Within PBE, Ta2NbSi6 in C222 (+2.4% biaxial strain in the (001) plane, other dimensions held) is found to have an average nearest-neighbour interatomic distance of 2.600 Å, a shortest Nb–neighbor distance in the first coordination shell of 2.634 Å and a first-shell Nb bond distance (max.) of 2.911 Å. BiFeO$_{3}$ in R3m (in the BiRuO$_{3}$ lattice) was studied in PBE, where its average nearest-neighbour interatomic distance equals 2.026 Å and its mean distance d$_{avg}$ of the 6 nearest atoms from the Fe site equals 2.046 Å. AlCu$_{3}$ in Pmm2 (in the NiCu$_{3}$ lattice) was studied in PBEsol, where its average nearest-neighbour interatomic distance equals 2.482 Å and its mean distance d$_{avg}$ of the 12 nearest atoms from the Al site equals 2.503 Å. Within PBEsol, CdPb2Te3 in C2/m (on the lattice of CdHg2Te3) is found to have an average nearest-neighbour interatomic distance of 3.054 Å and a mean distance d$_{avg}$ of the 4 nearest atoms from the Pb site of 3.146 Å. Within PBEsol, ZnS in P6$_{3}$mc (+3% equibiaxial strain in (0001), other strain components zero) is found to have an average nearest-neighbour interatomic distance of 2.349 Å, a shortest S–neighbor distance in the first coordination shell of 2.347 Å and a first-shell S bond distance (max.) of 2.374 Å. Within PBEsol, ordered Ga$_{2}$Se$_{1.5}$Te$_{1.5}$ in C2 (in the Sb$_{4}$Se$_{3}$Te$_{3}$ lattice) is found to have an average nearest-neighbour interatomic distance of 2.458 Å and an avg. 1NN shell distance (Ga site) of 2.542 Å. Within PBE, CaZrO$_{3}$ in P4mm (in the PbZrO$_{3}$ lattice) is found to have an average nearest-neighbour interatomic distance of 2.119 Å and a mean distance d$_{avg}$ of the 4 nearest atoms from the Ca site of 2.430 Å. ordered Ge$_{0.125}$Si$_{0.875}$C in P3m1 (-2.25% uniaxial deformation along [0001], cell otherwise fixed) was studied in PBE, where its average nearest-neighbour interatomic distance equals 1.876 Å, its shortest Si–neighbor distance in the first coordination shell equals 1.865 Å and its first-shell Si bond distance (max.) equals 1.896 Å. Within r2SCAN, an isolated sheet of CdI$_{2}$ (under an in-plane biaxial strain of -1%) is found to have an average nearest-neighbour interatomic distance of 3.004 Å, a distance between the outermost atomic planes of 3.474 Å, a shortest I–neighbor distance in the first coordination shell of 3.004 Å and a first-shell I bond distance (max.) of 3.004 Å. Ba2CoSe2O6Cl2 in Pnnm (-1.5% uniaxial strain along [010], other dimensions held) was studied in PBEsol, where its average nearest-neighbour interatomic distance equals 2.011 Å, its shortest Co–neighbor distance in the first coordination shell equals 2.029 Å and its first-shell Co bond distance (max.) equals 2.029 Å. TiCrC$_{2}$ in R-3m (-3.6% uniaxial deformation along [0001], cell otherwise fixed) was studied in PBEsol, where its average nearest-neighbour interatomic distance equals 2.033 Å, its shortest Ti–neighbor distance in the first coordination shell equals 2.087 Å and its first-shell Ti bond distance (max.) equals 2.087 Å. La$_{2}$MnSb$_{4}$ in P-4m2 (shear strain of +3.6% between the [100] and [001] directions) was studied in PBEsol, where its average nearest-neighbour interatomic distance equals 2.901 Å, its shortest Sb–neighbor distance in the first coordination shell equals 2.563 Å and its first-shell Sb bond distance (max.) equals 3.407 Å.